Computed values

tetragonal intermetallic FeNiGa2 (P4/mmm, no. 123)
functional: r²SCAN
second-order elastic constant C11: 261 GPa
second-order elastic constant C12: 64.8 GPa
second-order elastic constant C13: 126 GPa
second-order elastic constant C33: 197 GPa
second-order elastic constant C44: 98.7 GPa
second-order elastic constant C66: 40.2 GPa

monoclinic CsFe2P5O16 (Pc, no. 7)
functional: r2SCAN+U
second-order elastic constant C44: 31.9 GPa
second-order elastic constant C55: 31.4 GPa
second-order elastic constant C66: 38.0 GPa
second-order elastic constant C15: -3.3 GPa
second-order elastic constant C25: -12.0 GPa
second-order elastic constant C35: -13.4 GPa

orthorhombic intermetallic ScPd8Al2 (Immm, no. 71)
functional: r²SCAN
second-order elastic constant C44: 62.6 GPa
second-order elastic constant C55: 69.7 GPa
second-order elastic constant C66: 69.0 GPa

orthorhombic lanthanum bismuth sulfide La5Bi4S (Immm, no. 71)
functional: r2SCAN+rVV10
second-order elastic constant C44: 19.5 GPa
second-order elastic constant C55: 61.5 GPa
second-order elastic constant C66: 20.6 GPa

tetragonal gold gallium telluride AuGa2Te4 (P-42m, no. 111)
functional: r2SCAN+rVV10
second-order elastic constant C11: 52.3 GPa
second-order elastic constant C12: 40.1 GPa
second-order elastic constant C13: 29.8 GPa
second-order elastic constant C33: 56.2 GPa
second-order elastic constant C44: 18.6 GPa
second-order elastic constant C66: 14.6 GPa

orthorhombic strontium calcium tin nitride SrCaSnN (Cmcm, no. 63)
functional: r²SCAN
second-order elastic constant C11: 96.8 GPa
second-order elastic constant C12: 27.8 GPa
second-order elastic constant C13: 32.2 GPa
second-order elastic constant C22: 58.1 GPa
second-order elastic constant C23: 38.5 GPa
second-order elastic constant C33: 107 GPa

La4Hf3O12 (P-1)
functional: r²SCAN
second-order elastic constant C45: 1.0 GPa
second-order elastic constant C46: 5.7 GPa
second-order elastic constant C56: 8.8 GPa

monoclinic sodium iron tungsten oxide NaFeW2O8 (P2/c, no. 13)
functional: r2SCAN+U
second-order elastic constant C44: 71.3 GPa
second-order elastic constant C55: 50.6 GPa
second-order elastic constant C66: 34.3 GPa
second-order elastic constant C15: -1.8 GPa
second-order elastic constant C25: -15.0 GPa
second-order elastic constant C35: 14.3 GPa